First-principles data

* CuAu-ordered In₀.₅Ga₀.₅P [No. 115], P_{In}: HSE06 emission linewidth at room temperature for hole capture by the +1 charge state 0.32 eV
* ternary skutterudite Rh2Ge3Se3 [R-3], N on Se's site, site 18f at 0.05 0.6 0.6, in the growth that favours it most: r2SCAN with HSE06 band edges defect formation energy of the 0 charge state for EF at the valence band edge 3.43 eV, defect formation energy of the -1 charge state for EF at the valence band edge 3.43 eV